Calculations on a Pca2_1 HfO₂ (001) slab in vacuum (6 cation layers) (polar direction c, strained -1.5% along both in-plane directions, compensating ions added per 25 Å² cell: 1 OH⁻ on the positive side, 1 H⁺ on the negative side) with r²SCAN+rVV10 (remark: not checked against measurements; sensitive to the arrangement of H) yield an E_vac(P+ face) − E_vac(P− face) of -0.36 eV. With HSE06 on r²SCAN+rVV10 geometries, we obtain for a Pca2_1 Hf₀.₅Zr₀.₅O₂ (011) slab in vacuum (8 cation layers) (polar axis c, Hf and Zr in alternate planes, in-plane lattice relaxed, with areas as cut, with 1 × (OH⁻ added on the positive face and H⁺ added on the negative face) per 37 Å² cell) (remark: not checked against measurements; sensitive to the arrangement of H) an E_vac(P+ face) − E_vac(P− face) of 1.16 eV. With r²SCAN+rVV10, we obtain for a Pca2_1 ZrO₂ (111) slab in vacuum (5 cation layers) (c-axis polarization, 2 H₂O added to each side of the slab, in-plane cell area 46 Å²) (remark: not checked against measurements; it may have no barrier to the lower form; sensitive to the arrangement of H; only metastable) an E_vac(P+ face) − E_vac(P− face) of -1.28 eV and an IP − IP_bare (each from the bulk valence band edge and averaged over both faces) of -0.28 eV.